DFT results

* tetragonal La2YSc3O9 (P4/mmm, #123): PBE0+D3(BJ) theoretical lowest direct band-gap energy E_dir 4.823 eV
* rhombohedral NaYAsBr (R3m, #160), +2% biaxial (0001) strain at constant perpendicular cell length: GW (G0W0@PBEsol) theoretical lowest direct band-gap energy E_dir 3.141 eV
* monoclinic Y2Ga3AlN6 (Cm, #8): HSE06 theoretical lowest direct band-gap energy E_dir 2.897 eV
* In4GaP5 (Cm), +1.5% biaxial strain in the (010) plane: LDA theoretical lowest direct band-gap energy E_dir 0.491 eV; vs lab value: unstrained Ga0.2In0.8P (alloy, F-43m): band gap = 1.54 eV (single crystal, 300 K, direct, absorption)
* monoclinic AlB3N4 (C2/m, #12): PBE+D3(BJ) theoretical lowest direct band-gap energy E_dir 2.423 eV
* orthorhombic KLaHf2O6 (Amm2, #38), P = 8 GPa, initial space group Cm: PBEsol theoretical lowest direct band-gap energy E_dir 3.611 eV
* W4Se7Te (Pm), +1.6% biaxial strain in the (001) plane: PBE+D3(BJ) theoretical lowest direct band-gap energy E_dir 1.087 eV
* monoclinic Rb2MoO4: PBEsol0 theoretical lowest direct band-gap energy E_dir 6.811 eV